1. orthorhombic MoN (molybdenum nitride) [Pnma], Co impurity, chemical potentials bounded by the elemental phases or spontaneous vacancy formation, competing compounds not considered: RPBE on r²SCAN geometries (remark: the same calculation in r2SCAN missed its lab check; the perfect host can distort, which makes this less sure; this route is in doubt) Mo-rich equilibrium activation enthalpy of diffusion via V_Mo, with its most stable site as the zero of energy 2.64 eV, activation energy for Mo-vacancy-mediated diffusion at equilibrium under N-rich conditions, referenced to the most stable site 2.20 eV
2. alpha-quartz SiO2, (S_O–F_i) defect complex, charge +1, atom: F with 1 S at 1.63 Å, part of the defect: HSE06 ΔSCF on r²SCAN geometries (remark: such values missed their lab check, which had only other elements) F 1s core-level shift with respect to F_O in the +1 charge state -2.12 eV
3. H/Si(100)-(2×1) with H-Si-Si-H dimers, etch step (*Si)2(*SiH)SiH + H(g) → (*Si)(*SiH)SiH2 + *Si (H• breaking the Si-Si back bond; doped with As; As in place of a subsurface Si, two bonds from the site), cell area 1.18 nm²: r²SCAN+rVV10 (remark: this method missed its lab check on barriers; for very heavy doping, and the dopant's effect is uncertain by about 0.1 eV; no saddle was found; semilocal DFT tends to lower or remove radicals' barriers) reaction barrier relative to the initial structure of the pathway 0.00 eV
4. vitreous Zn2SiO4, reaction Si-O + HF → Si-F + H-O of one molecule with one Si-O bond, at a representative 1.63 Å Si–O bond, with the attacked Si coordinated by 4 O, and the leaving O by 1 Si and 2 Zn at 122° and 129° to that bond: PBE0-D3(BJ) on r²SCAN+rVV10 geometries (remark: a learned potential made the glass; the molecule is no longer intact at the start) computed cell bandgap at the Γ point with the molecule adjacent, prior to reaction 4.80 eV
5. amorphous Ga-Zn-O with Ga:Zn = 2:1, Zn atom (bonded to 4 O and 1 H; to 4 O without the defect; 1.88 Å from the defect) at an O vacancy holding one H (charge +1; as H on metal; the missing O was bonded to 2 Ga and 1 Zn; nearest metals Ga at 1.8 Å, Zn at 2.0 Å, Ga at 2.5 Å, Zn at 3.1 Å and Ga at 3.3 Å): LAK on r²SCAN geometries (remark: such values missed their lab check; a learned potential made the glass) QCC C_Q for Zn-67 16.6 MHz
6. a free-standing (010) film of 7 cation layers cut from polar orthorhombic (Pca21) HfO2, polar axis c, bare: r²SCAN+rVV10 (remark: not checked against measurements) layer-averaged cation Bader charge (cation layer 1, numbered from the side with the higher vacuum level) 2.57 e, layer-averaged cation Bader charge (cation layer 2, numbered from the side with the higher vacuum level) 2.65 e, layer-averaged cation Bader charge (cation layer 3, numbered from the side with the higher vacuum level) 2.66 e, layer-averaged cation Bader charge (cation layer 4, numbered from the side with the higher vacuum level) 2.66 e, layer-averaged cation Bader charge (cation layer 5, numbered from the side with the higher vacuum level) 2.66 e, layer-averaged cation Bader charge (cation layer 6, numbered from the side with the higher vacuum level) 2.64 e
7. free-standing (101) slab of polar orthorhombic (Pca21) Hf0.5Zr0.5O2 with 8 cation layers, polar axis c, Hf and Zr in alternate planes, at -3% biaxial strain, bare, faces named by its polarization as cut: r²SCAN+rVV10 (remark: not checked against measurements; the film left that phase as it relaxed, and what it became depends on the search) cation-plane spacing d(7–8), numbered inwards from the face at the positive end of the polarisation 1.741 Å
8. bixbyite In2O3 [Ia-3], N on O's site next to a vacancy of In, in its lowest form at each charge: DD-r²SCAN (remark: not checked against measurements) lowest eigenvalue of the elastic dipole tensor in charge state +4, with the Fermi level at the VBM (positive for lattice expansion) 8.1 eV, second-largest principal value of the elastic dipole tensor Pij at q = +4 with the Fermi level at the valence band edge (positive sign for expansion) 14.6 eV, largest principal elastic dipole component, q = +4, Fermi level referenced to and set at the VBM (positive sign for lattice dilation) 19.1 eV
9. La-substituted SrTiO3 perovskite (2 La replacing Sr, 1 Sr vacancy, 8-f.u. cell), most stable configuration found, fully relaxed, P-4m2 symmetry, pseudocubic a ≤ b ≤ c: PBEsol (remark: not checked against measurements) unit cell parameter a 3.870 Å, b 3.870 Å, c lattice parameter 3.892 Å, unit-cell volume per formula unit (V/Z) 58.28 Å³, mean metal–anion–metal bridging angle between octahedra 168.1 deg
10. cubic Rh-Al compound RhAl [Pm-3m], freestanding 2.95-nm-thick (110)-oriented thin film, 14-monolayer film, J ∥ [1-10], 300 K: r2SCAN (remark: not checked against measurements) ballistic conductance per unit width at E − EF = -0.2 eV 13.1 G₀/nm, ballistic conductance per unit width at E − EF = -0.1 eV 13.1 G₀/nm, ballistic conductance per unit width at E − EF = +0.1 eV 14.5 G₀/nm, ballistic conductance per unit width at E − EF = +0.2 eV 16.6 G₀/nm
11. bare TiN(100), reaction [C4H9O3P]H* + MoO2Cl2 → [C4H9O3P]MoOCl2(OH)* at a full inhibitor layer of butylphosphonic acid (bound by BuPO3H2 → PC4H10O3* + ½ H2; 5.6 per nm²), 1.78 nm² cell, gas at 10 Pa: transition-state theory on rev-vdW-DF2//r²SCAN+rVV10 (remark: not checked against measurements; a higher saddle may lie on the way; the product can fall back, so it assumes a further step that takes 1 s; with estimated vibrations) log10 of net reaction events per site per second at 250 °C, disregarding competing reactions -39.1, log10 of net reaction events per site per second at 400 °C, disregarding competing reactions -33.8, log10 of net reaction events per site per second at 550 °C, disregarding competing reactions -30.4
12. gaseous PCl2(OEt), name: dichloro(ethoxy)phosphine: ωB97X-D3(BJ) P–Cl interatomic distance (central atom to ligand) 2.071 Å, R_P–O 1.589 Å, Cl–P–Cl valence angle 98 deg, Cl-P-O bond angle 102 deg
13. amorphous-phase InGaZnO4, O atom (neighbours Ga at 1.84 Å (which has 4 O), Zn at 2.00 Å (4 O), In at 2.09 Å (4 O); 2.84 Å from the defect) at an O vacancy (charge +1; the missing O was bonded to 2 In and 1 Ga; nearest metals In at 1.7 Å, Ga at 1.9 Å, In at 2.3 Å, Ga at 3.7 Å and Ga at 3.7 Å): LAK on r²SCAN geometries (remark: not checked against measurements; a learned potential made the glass; this form is never the stable one in HSE06) ¹⁷O isotropic hyperfine coupling constant -20.0 MHz, smallest-magnitude ¹⁷O A-tensor principal component -11.4 MHz, intermediate-magnitude principal component of the oxygen-17 hyperfine interaction -11.7 MHz, ¹⁷O HFC tensor principal value of greatest magnitude -36.9 MHz
14. otherwise hydrogen-covered Si0.75Ge0.25(001)-(2×1) surface, reaction Si2H6(g) → SiH3* + SiH3* (dissociative adsorption) at the two atoms of one dimer (bare Si and bare Si), 2.41 nm² supercell: HSE06-D3(BJ)//r²SCAN+rVV10 with a CCSD(T) cluster correction (remark: not checked against measurements; one random arrangement of the alloy) E_ads before reaction (negative = bound) -0.43 eV, product energy referenced to the separated reactants -2.74 eV
15. gas-phase reaction BH2(tBu) → BH3 + Me2C=CH2: transition-state theory on ωB97M-V//PBE0-D3(BJ) (remark: not checked against measurements; the saddle lies below the separated products) base-10 logarithm of the high-pressure limiting rate constant (in s⁻¹) at 200 °C 4.3, base-10 logarithm of the high-pressure limiting rate constant (in s⁻¹) at 300 °C 5.7, base-10 logarithm of the high-pressure limiting rate constant (in s⁻¹) at 400 °C 6.7
16. tetragonal GeO2, (Va_Ge–Va_O) defect complex, charge -1, spin 1/2, about Cs symmetry, nucleus: O with 2 Ge at 1.90 to 1.91 Å, with the most spin: HSE06 ¹⁷O hyperfine coupling (Axx + Ayy + Azz)/3 -50.7 MHz, uniaxial hyperfine constant b of the oxygen-17 nucleus (A∥ = a + 2b) -133 MHz, ¹⁷O quadrupole coupling constant -13.4 MHz, η_EFG 0.84, Voronoi spin population of the atom 0.890 electrons, PAW-sphere s spin population of the atom 0.013 electrons
17. the reaction NH3* → NH2* + H* on Rh(111) precovered with 1.3 acac per nm², 1.57 nm² cell, acac: acetylacetonate: harmonic transition-state theory on r²SCAN+rVV10//rev-vdW-DF2 (remark: the same calculation in rev-vdW-DF2 missed its lab check on clean surfaces' barriers; the slab's lower magnetic state isn't used) log10(kf/s⁻¹) at 200 °C -0.2, log10(kf/s⁻¹) at 300 °C 2.1, log10(kf/s⁻¹) at 400 °C 3.8, log10(k_rev/s⁻¹) at 300 °C, per site at unit coverages 3.1
18. gas-phase reaction BiH → Bi + H: r²SCAN-D4//PBE0-D3(BJ) (remark: not checked against measurements; spin-orbit coupling is treated only roughly) bond dissociation enthalpy at 298 K 210.9 kJ mol⁻¹
19. HCl-modified wurtzite ZnO(10-10) (3.0 molecules/nm² adsorbed on the clean surface), removal of one surface atom as H2O(g), 1.34 nm² supercell: HSE06//r²SCAN+rVV10 (remark: not checked against measurements; an upper bound) minimum removal energy over the sites sampled, any ligands coming from the surface 2.03 eV
20. clean Si(001)-2×1, reaction SiH4(g) → SiH3* + H* (dissociative adsorption; SiH3 goes to the P atom and H to the Si atom) at the two atoms of one dimer (bare Si and bare P), 2.36 nm² cell: rev-vdW-DF2//r²SCAN+rVV10 (remark: not checked against measurements) E_ads before reaction (negative = bound) -0.14 eV, product energy referenced to the separated reactants -1.48 eV
21. hydrogenated amorphous silicon carbonitride (SiCN:H) with 39% H (modelled as Si36N22C28H54), reaction Si-C + H2S → Si-SH + H-C of one molecule with one Si-C bond, at one 1.89 Å bond picked for a low transition state and for a low product, with the attacked Si bonded to 1 H, 1 N and 2 C, and the leaving C to 1 H and 3 Si at angles of 90°, 110° and 146° to the bond, with the molecule beside it, before it reacts: r²SCAN+rVV10 (remark: the glass is a bond-switching model) distance between the attacked Si and the leaving C 1.89 Å, Si···S separation of the attacked centre and the guest molecule's S 4.94 Å, d(S_molecule–H_transferred) 1.35 Å, internuclear distance r from the migrating H to the leaving-group C 5.46 Å
22. amorphous In-Zn oxide (In:Zn = 5:1), O atom (bonded to 2 In and 1 Zn; 2.75 Å from the defect) at an O vacancy (charge 0; the missing O was bonded to 1 In and 2 Zn; nearest metals In at 1.7 Å, Zn at 1.7 Å, Zn at 2.6 Å, In at 3.5 Å and In at 3.6 Å): r2SCAN (remark: not checked against measurements; a learned potential made the glass; with the core hole its sign may differ) initial-state O 1s core-level binding energy shift relative to the O average in the defect-free film -0.37 eV, O 1s binding energy shift without final-state effects, relative to the same atom in the absence of the defect 0.03 eV
23. monoclinic ZrO2 [P21/c], Fe on Zr's site, charge 0, spin 2, about C1 symmetry, nucleus: Zr with 7 O at 2.04 to 2.27 Å, 3.15 Å from the atom with the most spin: PBEsol on HSE06 geometries (remark: hardly checked against measurements for such a metal; the ground state is unsure; the isotropic part lacks core polarization) b(⁹¹Zr) (axial hf coupling, A∥ = a + 2b) -0.79 MHz
24. the gas-phase ion-pair formation e⁻ + WF4Cl → WF4⁺ + Cl⁻ + e⁻: ωB97M-V//ωB97X-D3(BJ) (remark: not checked against measurements) thermochemical reaction threshold ΔE(0 K) 8.65 eV